| formula | symmetry | system | theory | result | expt. |
|---|---|---|---|---|---|
| BaCaSi2O6 | No. 123 | - | r2SCAN | magnetic moment 0.00 Bohr magnetons per atom | - |
| manganese iron chloride (Mn2FeCl6) | No. 18 | - | r2SCAN+U+rVV10 | crystallographic density D_x 3.24 g/cm3; formation energy with respect to competing phases 12 meV atom⁻¹ | - |
| Nd3Pd3Bi4 intermetallic | No. 220 | - | r2SCAN | formation energy -0.89 eV atom⁻¹ | - |
| ordered Cs0.5Rb0.5Cl | No. 166 | - | r2SCAN | cell volume per atom 39.5 Å^3/atom | - |
| Cs3Ag4C16Cl7 | No. 6 | - | r2SCAN+rVV10 | cell volume per atom 17.5 Å^3/atom | - |
| (POCl3)(Cl2) | No. 8 | - | r2SCAN+D4 | crystallographic density D_x 1.90 g/cm3; formation energy with respect to competing phases 24 meV atom⁻¹ | - |
| Li2ZnB2O5 | No. 1 | - | r2SCAN | calculated lowest direct bandgap 5.02 eV | - |
| V6Co16Si7 | Fm-3m | - | r2SCAN | calculated VBM–CBM gap 0.00 eV | - |
| α-GaN | - | - | r2SCAN | crystallographic density D_x 6.11 g/cm3; formation energy with respect to competing phases -645 meV atom⁻¹; cohesive energy E_c 4.47 eV atom⁻¹ | density 6.07 g/cm³ (hexagonal), cohesive energy 4.48 eV per atom (printed per chemical bond, four bonds per atom pair) |
| titanium hydride (Ti2H3) | No. 224 | - | r2SCAN | cell volume per atom 8.3 Å^3/atom | - |
| zirconium bromide (ZrBr) | No. 129 | - | PBE | magnetic moment 0.00 Bohr magnetons per atom | - |
| Ca(O2)2 | No. 123 | - | r2SCAN | cell volume per atom 13.3 Å^3/atom | - |
| KCN | No. 166 | - | HSE06 | cell volume per atom 20.0 Å^3/atom | - |
| ThClF3 | C2/m | - | r2SCAN | r2SCAN high-frequency relative permittivity 2.60 | - |
| TlSe-type TlInS2 | I4/mcm | gap: HSE06, wavelength: 589, thickness: 500 | HSE06 (with PBE's spin-orbit coupling added) | calculated lowest direct gap minus fundamental gap (SOC included) 0.00 eV | - |
| lithium cobalt aluminum oxide (LiCo2AlO4) | No. 31 | - | r2SCAN+U | magnetic moment 0.00 Bohr magnetons per atom | - |